DFT results

## Ta3Cr in P4/mmm, (110) surface, 8.9 Å film
r2SCAN meta-GGA results
average distance from each atom to its closest neighbor: 2.621 Å
film thickness measured between the outermost atomic centers: 6.516 Å
minimum distance between any two atoms: 2.553 Å